Calculated properties

ZnSnSb$_{2}$ (space group I$\bar{4}$2d), tantalum incorporated on the zinc sublattice, 1 in 8; DFT (r2SCAN) (remark: doubtful: the moment doesn't fit the electron count, so bands are partly filled on this k-mesh); total spin magnetic moment of the cell: 1.667 μ_B; largest local spin magnetic moment μ$_{spin}$: 0.931 μ_B
Ni$_{3}$V$_{2}$O$_{8}$ (space group Cmce), palladium incorporated on the nickel sublattice (site 1 of 2), 1 in 6; DFT (r2SCAN) (remark: doubtful: the run may have ended in a false, metastable or unconverged electronic or spin state); total spin magnetic moment of the cell: 10 μ_B
In$_{2}$Ga$_{3}$AsSb$_{4}$ (space group Cm), neutral antimony-on-gallium antisite defect (site 2 of 3), 30-atom cell; DFT-PBEsol (remark: doubtful); total spin magnetic moment of the cell: 0.444 μ_B; largest local spin magnetic moment μ$_{spin}$: 0.041 μ_B
KTl$_{2}$TaSe$_{4}$ (space group I$\bar{4}$2m), cadmium incorporated on the thallium sublattice, 25% Cd; mBEEF (remark: doubtful); total spin magnetic moment of the cell: 1 μ_B; largest local spin magnetic moment μ$_{spin}$: 0.398 μ_B
Ga$_{3}$Al$_{3}$P$_{4}$As$_{2}$ (space group Cm), neutral vacancy on the phosphorus sublattice (site 2 of 4), 36-atom cell; DFT (r2SCAN) (remark: doubtful); total spin magnetic moment of the cell: 0.185 μ_B; largest local spin magnetic moment μ$_{spin}$: 0.017 μ_B
Cs3FeBr5 (space group I4/mcm), Cl substituting for Br (next to 1 Fe), 1 in 20; r2SCAN+rVV10; total spin magnetic moment of the cell: 16 μ_B; largest local spin magnetic moment μ$_{spin}$: 3.499 μ_B
Zr$_{3}$GeO$_{8}$ (space group Fmm2), phosphorus incorporated on the oxygen sublattice (3-fold site), 1 in 16; DFT (LDA); total spin magnetic moment of the cell: 1 μ_B; largest local spin magnetic moment μ$_{spin}$: 0.568 μ_B
Y$_{2}$Se$_{3}$ (space group C2/m), neutral vacancy on the selenium sublattice (site 1 of 2), 30-atom cell; DFT (r2SCAN) (remark: doubtful: the moment doesn't fit the electron count, so bands are partly filled on this k-mesh); total spin magnetic moment of the cell: 1.015 μ_B; largest local spin magnetic moment μ$_{spin}$: 0.073 μ_B
BaMnPF (space group P4/nmm), neutral vacancy on the manganese sublattice, 32-atom cell; hybrid DFT (HSE06) (remark: doubtful); total spin magnetic moment of the cell: 13 μ_B; largest local spin magnetic moment μ$_{spin}$: 3.905 μ_B
Cu$_{3}$Nb$_{2}$O$_{8}$ (space group P$\bar{1}$), fluorine incorporated on the oxygen sublattice (site 4 of 4), 1 in 16; TM (remark: not the ground state; doubtful: the moment doesn't fit the electron count, so bands are partly filled on this k-mesh); total spin magnetic moment of the cell: 4.471 μ_B; largest local spin magnetic moment μ$_{spin}$: 0.617 μ_B
hexagonal perovskite Ba$_{5}$Nb$_{4}$O$_{15}$, cadmium incorporated on the niobium sublattice (3-fold site), 1 in 4; DFT (r2SCAN); total spin magnetic moment of the cell: 3 μ_B; largest local spin magnetic moment μ$_{spin}$: 0.951 μ_B
Sr$_{2}$TiCrO$_{6}$ (space group Fm$\bar{3}$m), nitrogen incorporated on the oxygen sublattice, 1 in 24; HSEsol; total spin magnetic moment of the cell: 7 μ_B; largest local spin magnetic moment μ$_{spin}$: 1.762 μ_B
NaCl-type SnSe, neutral tin-on-selenium antisite defect, 32-atom cell; LAK; total spin magnetic moment of the cell: 0.000 μ_B; largest local spin magnetic moment μ$_{spin}$: 0.000 μ_B
Ca3Mg2Cu2P4 (space group P-3m1), neutral Cu vacancy, 33-atom cell; DFT (LDA) (remark: doubtful); total spin magnetic moment of the cell: 0.009 μ_B; largest local spin magnetic moment μ$_{spin}$: 0.001 μ_B
Cd$_{3}$Hg$_{3}$S$_{5}$Te (space group P3m1), aluminum incorporated on the mercury sublattice (site 3 of 3), 1 in 9; SCAN+rVV10 (remark: doubtful); total spin magnetic moment of the cell: 0.334 μ_B; largest local spin magnetic moment μ$_{spin}$: 0.037 μ_B
Lu2SiO5 (space group P21/c), Co substituting for Si, 1 in 4; r2SCAN+rVV10; total spin magnetic moment of the cell: 5 μ_B; largest local spin magnetic moment μ$_{spin}$: 3.055 μ_B
NaBaBO$_{3}$ (space group C2/m), nitrogen incorporated on the oxygen sublattice (site 1 of 2), 1 in 24; r2SCAN+D4; total spin magnetic moment of the cell: 1 μ_B; largest local spin magnetic moment μ$_{spin}$: 0.485 μ_B
Zn$_{2}$SiO$_{4}$-V, niobium incorporated on the silicon sublattice, 1 in 4; MS-B86bl; total spin magnetic moment of the cell: 0.953 μ_B; largest local spin magnetic moment μ$_{spin}$: 0.663 μ_B
W$_{3}$MoS$_{3}$Se$_{5}$ (space group Pm), iron incorporated on the molybdenum sublattice, 1 in 4; DFT (r2SCAN); total spin magnetic moment of the cell: 2 μ_B; largest local spin magnetic moment μ$_{spin}$: 1.799 μ_B
SrNi2As2O8 (space group R-3), Cl substituting for O (4-fold site), 1 in 32; GAM; total spin magnetic moment of the cell: 15 μ_B; largest local spin magnetic moment μ$_{spin}$: 1.551 μ_B
K$_{2}$PbHfSe$_{4}$ (space group P2/m), neutral potassium-on-lead antisite defect, 32-atom cell; hybrid DFT (HSE06) (remark: doubtful); total spin magnetic moment of the cell: 0.000 μ_B; largest local spin magnetic moment μ$_{spin}$: 0.000 μ_B
hexagonal perovskite BaNiO₃, Cu-on-Ni substitution, on 1 of 6 sublattice sites; DFT-PBEsol; total spin magnetic moment of the cell: 1 μ_B; largest local spin magnetic moment μ$_{spin}$: 0.394 μ_B
Sr$_{3}$ScRhO$_{6}$ (space group R$\bar{3}$c), sodium incorporated on the strontium sublattice, 1 in 12; r2SCAN+D3(BJ)-ATM; total spin magnetic moment of the cell: 1 μ_B; largest local spin magnetic moment μ$_{spin}$: 0.143 μ_B
BaTa$_{2}$As$_{2}$O$_{11}$ (space group R$\bar{3}$m), germanium incorporated on the arsenic sublattice, 12.5% Ge; SCAN+rVV10; total spin magnetic moment of the cell: 1 μ_B
Ba2CoSi2O7 (space group P-421m), Ni substituting for Co, 1 in 4; r2SCAN+rVV10; total spin magnetic moment of the cell: 11 μ_B; largest local spin magnetic moment μ$_{spin}$: 2.573 μ_B
monoclinic fergusonite LuNbO$_{4}$, platinum incorporated on the lutetium sublattice, 1 in 4; DFT (LDA); total spin magnetic moment of the cell: 1 μ_B; largest local spin magnetic moment μ$_{spin}$: 0.548 μ_B
MgZn$_{3}$W$_{4}$O$_{16}$ (space group P2), neutral zinc-on-tungsten antisite defect (site 1 of 3), 24-atom cell; HLE16; total spin magnetic moment of the cell: 4 μ_B; largest local spin magnetic moment μ$_{spin}$: 0.944 μ_B
VSe$_{2}$, arsenic incorporated on the selenium sublattice in a sheet, 1 in 24; DFT-PBEsol (remark: doubtful: the moment doesn't fit the electron count, so bands are partly filled on this k-mesh); total spin magnetic moment of the cell: 10.57 μ_B; largest local spin magnetic moment μ$_{spin}$: 0.832 μ_B
MnSeO4 (space group Pnma), N substituting for O (2-fold site), 3.12% N; DFT (r2SCAN) (remark: not the ground state); total spin magnetic moment of the cell: 39 μ_B; largest local spin magnetic moment μ$_{spin}$: 4.333 μ_B
ramsdellite TiO2 (space group Pnma), Re substituting for Ti, 1 in 8; DFT-PBEsol; total spin magnetic moment of the cell: 3 μ_B; largest local spin magnetic moment μ$_{spin}$: 1.317 μ_B
CaCu$_{2}$GeS$_{4}$ (space group I$\bar{4}$2m), chlorine incorporated on the sulfur sublattice, 1 in 16; DFT (r2SCAN); total spin magnetic moment of the cell: 1 μ_B; largest local spin magnetic moment μ$_{spin}$: 0.176 μ_B
MgZn$_{2}$O$_{3}$ (space group Amm2), neutral vacancy on the magnesium sublattice (site 2 of 2), 24-atom cell; r2SCAN+rVV10; total spin magnetic moment of the cell: 2 μ_B; largest local spin magnetic moment μ$_{spin}$: 0.405 μ_B